{"formula": "hexagonal GaN", "case": "substitutional Al impurity at the Ga site adjacent to a substitutional Ca impurity at the Ga site, charge 0, spin 1/2, about C1 symmetry, nucleus: Ga with 4 N at 1.93 to 1.95 Å, 3.38 Å from the atom with the most spin", "xc": "DD-PBE0 on HSE06 geometries", "remark": "the isotropic part lacks core polarization", "isotropic hf interaction constant a of ⁶⁹Ga [MHz]": -12.4, "Ga-69 dipolar hyperfine constant A_dip (A∥ = A_iso + 2A_dip) [MHz]": 0.52}